Calculations on the gas-phase dissociation Ge(SiMe3)Cl3⁺ → GeCl3⁺ + SiMe3 with ωB97M-V//ωB97X-D3(BJ) (remark: not checked against measurements) yield an energy change on dissociation at 0 K of 2.83 eV.
Calculations on a P atom occupying an O lattice site in baddeleyite-type hafnia (on the O site with 3 Hf neighbours at a mean 2.08 Å, net spin 0 μB at charge +1 and 1 μB at charge 0) with DD-r²SCAN (remark: it has rearranged away from the named sites; a lower electronic state was found; one charge is never the lowest (negative U); other motions may carry the capture; the carrier changes its orbital on the way; the host also self-traps holes; such barriers missed their lab check, and real ones can be far lower) yield a Marcus-theory energy barrier to hole capture, initial charge 0 of 0.47 eV.
With HSE06 ΔSCF on r²SCAN+rVV10 geometries, we obtain for a C atom (in C4H11OSi; bonded to 2 H, O and C) of the adsorbed product of the step O-H* + SiMe3(OEt) → O-SiMe2(OEt)* + CH4 on a-SiO2 (4.1 OH/nm²) (coverage 0.69 per nm²) (remark: its lab check passed, but had no case like this; one small patch, and a learned potential made the glass; the surface is metastable, as it has a lower form; the product may have lower forms) a C 1s core ionization energy (relative to the vacuum level of the surface with no adsorbate, calibrated using one experimental peak) of 292.10 eV.
Calculations on Cu_i in amorphous Zr2Al2O7 (charge +1, mean over cells) with r2SCAN (remark: not checked against measurements; a learned potential made the glass) yield an Em for migration 10 Å away from the lowest-energy site of 1.49 eV.
With PBEsol + Landauer transport, we obtain for Mn at the Σ5 (210)[001] symmetric tilt grain boundary in fcc Ir (substituting for Ir, 1.21 solute atoms per nm²) (remark: the same calculation in r2SCAN missed its lab check on pure metals' clean boundaries; what a magnetic solute adds depends strongly on the functional; may not be converged) a spin-resolved specific resistance (spin up) of 0.964 fΩ m² and a spin-down specific resistance of 0.992 fΩ m².
Calculations on the aqueous conversion of [Al(C5H8NO4)(OH)(H2O)4]⁺ (octahedral, singlet, ligand bound by 1 carboxyl O, protonated at amine N) to [Al(C5H8NO4)(OH)(H2O)3]⁺ (octahedral, singlet, ligand bound by 2 carboxyl O, protonated at amine N) (balanced by liquid water; ligand, in any protonation state: L-glutamate) with LC-ωPBE-D3(BJ)/SMD//B3LYP-D4 with no outer waters (remark: not checked against measurements) yield a Gibbs energy change under standard-state conditions at 25 °C of -0.4 kJ mol⁻¹.
With ωB97M-V//ωB97X-D3(BJ), we obtain for the gas-phase dissociative electron attachment e⁻ + SiH2(NEt2)2 → SiH(NEt2)2⁻ + H (remark: not checked against measurements) a thermodynamic energy threshold E_thr at 0 K of 2.80 eV.
Calculations on gaseous Sn(O)Me (name: methyloxotin) with ωB97M-V//ωB97X-D3(BJ) (remark: spin-contaminated) yield an energy of the optimised, rearranged cation relative to the vertically ionised molecule of -3.75 eV.
Calculations on a free-standing (101) film of 4 cation layers cut from anatase (I41/amd) TiO2 (2×1 cell, with 2 × (O added as a peroxide) on each face per 39 Å² cell) with r²SCAN+rVV10 (remark: not checked against measurements) yield a separation of cation layers 1 and 2 (layer 1 outermost, mean of the two faces) of 3.501 Å and a separation of cation layers 2 and 3 (layer 1 outermost, mean of the two faces) of 3.495 Å.
Calculations on a surface Mo atom (bonded to 10 Mo, and to Cl of the adsorbate; level with the adsorbate-free surface's top heavy atom; one of 7 alike) beside the adsorbed product of the step WCl5 → WCl4* + Cl* on adsorbate-free Mo (110) facet (coverage 0.89 per nm²) with r²SCAN on r²SCAN+rVV10 geometries (remark: the product may have lower forms) yield an initial-state Bader charge of Mo (no core hole) of 0.04 e, a Bader charge of Mo with the core hole (hole charge included) of -0.38 e and a spread of initial-state Mo 3d5/2 binding-energy shifts over like sites (maximum minus minimum) of 0.30 eV.
Calculations on a Sb atom occupying a N lattice site in wurtzite aluminum nitride in P6_3mc, hexagonal (in its lowest form at each charge) with r2SCAN (remark: not checked against measurements) yield a minimum eigenvalue of the elastic dipole tensor P(q = +2), electron chemical potential at the VBM (positive for a defect that expands the host) of 21.1 eV, an intermediate principal value of the elastic dipole tensor (positive = expansive) for charge state +2, Fermi level at the VBM of 28.3 eV and a largest principal elastic dipole component, q = +2, Fermi level referenced to and set at the VBM (positive sign for lattice dilation) of 35.4 eV.
Calculations on NiSi on Ni/Si-terminated NiSi(111) (thermal ALD, pulse order: Ni(Me-amd)2, Si3H8) (doses: 10 Pa for 2 s then 100 Pa for 10 s, with 5 s purges, Me-amd: N,N'-dimethylacetamidinate) with a mean-field microkinetic model on r²SCAN+rVV10//rev-vdW-DF2 (worse than guessing on published processes) (remark: this model missed its lab check; growth from the precursor alone may be false; the precursor already loosens a ligand as it lands; the model has no sink for the precursor's carbon, so any that stays limits growth; saturation is unsure, as dense layers rebuild the surface; unlimited, CVD-like growth from an endless supply of gas, off the film's composition, with solid C favoured) yield a net per-cycle Ni growth at 300 °C of 1.1 atoms/nm² and a net per-cycle Si growth at 300 °C of 2.2 atoms/nm².
Calculations on a C-site vacancy in 4H-silicon carbide in P6_3mc, hexagonal (4H polytype, charge 0, on the C site with 4 Si at 1.89 Å, atom: Si with 3 C at 1.87 to 2.01 Å, 1.8 Å from the defect) with HSE06 ΔSCF on r²SCAN geometries (remark: such values missed their lab check; the frozen core may make Si's shifts 10 to 20% too large) yield a Si 2p core-level shift relative to the same site in the perfect crystal of -0.32 eV and a Si 2p core-level binding energy shift relative to the average over Si sites in the perfect crystal of -0.31 eV.
With B2GP-PLYP-D3(BJ)//ωB97X-D3(BJ), we obtain for gaseous GaO⁺ (triplet, cation of: gallium monoxide) (remark: the singlet is spin-contaminated, so the true gap is probably about twice this) a singlet–triplet electronic energy gap (ES − ET) of 0.31 eV.
With r²SCAN+rVV10, we obtain for wz-AlN with a cation-site Lu concentration of 8.33% ((0001) film at +2% biaxial strain, one quasi-random Al44Lu4N48 cell, uniform polarization reversal through the layered hexagonal structure) (remark: not checked against measurements) an energy barrier to polarisation reversal, ΔEb of 259.7 meV per formula unit, a ΔE(reversed − initial), same dopant site occupancy of 0.3 meV per formula unit and a ferroelectric polarization Ps along c, half of the total reversal 2P_s of 118.0 μC cm⁻².
With rev-vdW-DF2, we obtain for Cl at the Rh(111)/bilayer graphene coincidence interface (one solute atom per 0.81 nm², matched at 13:16 surface cells, rotated by 13.9°, graphene strained by -1.6% and -1.6%) (remark: not checked against measurements; an idealized interface, with no sites tried inside the graphene) a min E_seg vs. substitutional solute in bulk Rh (E_seg < 0: segregation favored) of -2.75 eV.
Calculations on Mn on Ru's site in Ru in P63/mmc with RPBE (remark: it's magnetic in only some functionals) yield a Mn defect site moment along the supercell's total magnetic moment of 2.36 μ_B.
With HSE06, we obtain for hexagonal YMgGa in P-62m, hexagonal (r2SCAN structure) a ρ₀λ product along a (constant mean free path approximation) of 178 ×10⁻¹⁶ Ω m², a (ρ₀λ)_c, constant mean free path of 58.9 ×10⁻¹⁶ Ω m² and a product of bulk resistivity and electron mean free path ρ0λ (constant λ, conductivity averaged over directions) of 106 ×10⁻¹⁶ Ω m².
Calculations on Al in place of Hf paired with a vacancy of O at the 180° domain wall on (010) in polar orthorhombic (Pca21) HfO2 (with the tetragonal pattern reversed and the polar layers in register, which is locally Pbca, charge +1, defect at (0, 0, 0) and (0.25, -0.25, 0.25) of the non-polar parent's cell, 3-fold O site, one defect per 53 Å² of wall, wall moving with oxygen crossing the cation plane) with LDA on r²SCAN+rVV10 geometries (remark: not checked against measurements; uncorrected for its images' field, which can attract the wall) yield an energy barrier for the domain wall to step through the defect in the easier direction of 0.961 eV, a domain-wall step barrier through the defect, harder direction of 1.071 eV, an overall activation energy for the domain wall to cross the defect, easier direction of 1.115 eV and an Ea for domain-wall motion past the defect (overall, hard direction) of 1.117 eV.
With HISS, we obtain for the F-for-O substitution in amorphous Ga-Zn oxide with 1 Ga to every 5 Zn (at an O site originally bonded to Ga at 1.87 Å, Zn at 2.02 Å, Zn at 2.03 Å, Zn at 2.12 Å, Fermi level at the conduction band minimum, against ½F2 and ½O2) (remark: a learned potential made the glass; not checked against measurements; one site in one model) a formation energy at charge +1 of -0.09 eV.
Calculations on an N atom (in C6H18HfN3; bonded to 2 C and Hf, and to Zn of the surface; one of 2 alike) of the adsorbed product of the step Hf(NMe2)4 → Hf(NMe2)3* + NMe2* on clean wurtzite ZnO(10-10) (coverage 0.75 per nm²) with PBEsol ΔSCF on r²SCAN+rVV10 geometries (remark: its lab check passed, but had no case like this; the product may have lower forms) yield a N 1s core ionization energy (relative to the vacuum level of the surface with no adsorbate, calibrated using one experimental peak) of 403.73 eV.
With B3LYP-D4/C-PCM, we obtain for the third intermediate in the aqueous cleavage of the Si-N bond of Si(NH2)2F-NHSiH3 (a cluster model of silicon nitride) by HF2⁻ (1 further explicit water, etchant at 1 mol/L, associative path; at this point: adduct) a length of the Si–N bond to the leaving group of 1.805 Å.
Calculations on a gain peak (mostly the rock of CH3 bonded to N; the higher in wavenumber of 2 such) in the infrared difference spectrum (after less before, reacting groups only, field normal to the surface, 20 cm-1 line width) of the step SiMe3(NMe2) → SiMe3* + NMe2* on adsorbate-free (0001) surface of the α polymorph of Al2O3 (1.4 nm² cell) with r²SCAN+rVV10 (remark: not checked against measurements; the product may have lower forms) yield an increase in infrared intensity per cell (equivalent single line of the same height) of 27 km/mol.
Calculations on S-covered Cu(110) at a coverage of 2.8 S atoms/nm², starting from the clean surface (0.72 nm² cell) with r²SCAN+rVV10 (remark: from a provisional projection) yield a mean S-Cu ICOHP for added S bonded to 5 Cu of -1.53 eV and a ⟨ICOBI⟩(S–Cu), added S, CN_Cu = 5 of 0.22.
Calculations on Mo(CO)6 adsorbed on a full inhibitor layer of thiophene (bound by thiophene → C4H4S*; 2.7 per nm²) on bare (110) face of tungsten (1.48 nm² cell) with transition-state theory on rev-vdW-DF2//r²SCAN+rVV10 (remark: not checked against measurements; with estimated vibrations) yield an Arrhenius activation energy for molecular desorption (250 °C) of 0.38 eV, a lg(k_des/s⁻¹), molecular desorption, T = 150 °C of 11.9 and a lg(k_des/s⁻¹), molecular desorption, T = 250 °C of 12.8.
Calculations on a Cl atom (in C3H7Cl2Si; bonded to Si; one of 2 alike) of the adsorbed product of the step Si-H* + Si(nPr)Cl3 → Si-Si(nPr)Cl2* + HCl on 2×1-reconstructed Si(100) slab with both atoms of every dimer singly H-terminated (coverage 0.85 per nm²) with PBEsol ΔSCF on r²SCAN+rVV10 geometries (remark: its lab check passed, but had no case like this; the product may have lower forms) yield a Cl 2p3/2 core ionization energy (relative to the vacuum level of the surface with no adsorbate, calibrated using one experimental peak) of 204.19 eV.
With HSE06, we obtain for La in place of Ta in the a-Ta2O5 stack between TiN(001) electrodes, with an added 5.2 O/nm² (10.3 Å from the electrode's outer plane at interface 1, in the amorphous Ta2O5, at a site bonded to 7 O, 8.6×10¹³ per cm²) (remark: one site in one model; includes a wider rearrangement of the stack; a lone defect's would differ; a hybrid's energy for a metal is a doubtful reference; not checked against measurements) a formation energy at the electrode's Fermi level (against double hcp La and bcc Ta) of -1.09 eV.
With PBEsol on r²SCAN+rVV10 geometries, we obtain for Ba-substituted Ruddlesden-Popper Sr3Ti2O7 (2 Ba on Sr sites per 2 f.u.) (lowest arrangement found, stress-free, space group I4/mmm, the ideal Ruddlesden-Popper cell's axes a ≤ b) (remark: this method missed its lab check) an electronic dielectric constant along a of 5.67, a b-axis optical permittivity of 5.67 and a high-frequency dielectric constant along c of 5.32.
Calculations on the TiSi2(131) surface step HCN(ad) → CH(ad) + N(ad) (Strukturbericht C54, Si/Ti-terminated, cell edges a < b < c) with harmonic transition-state theory on RPBE//rev-vdW-DF2 yield a log10 kb (s⁻¹ per site, unit coverages) at 300 °C of -2.1 and a log10 of the reaction probability per incident gas molecule at 300 °C of 0.0.
With r2SCAN, we obtain for wz-AlN with a cation-site Sc concentration of 27.1% ((0001) film at 0% biaxial strain, one quasi-random Al35Sc13N48 cell) (remark: the same calculation in HSE06 missed its lab check) a theoretical bandgap (counting any defect levels) of 3.95 eV.
Calculations on wz-GaN with a cation-site Y concentration of 8.33% ((0001) film at 0% biaxial strain, one quasi-random Ga44Y4N48 cell, uniform polarization reversal through the layered hexagonal structure) with LDA (remark: not checked against measurements) yield an energy barrier to polarisation reversal, ΔEb of 505.9 meV per formula unit and a ΔE(reversed − initial), same dopant site occupancy of 0.3 meV per formula unit.
Calculations on the loss of CO from Cr(CO)2 to give Cr(CO) in the gas phase with B2GP-PLYP-D3(BJ)//ωB97X-D3(BJ) (remark: not checked against measurements) yield a bond cleavage energy at 0 K of 0.43 eV.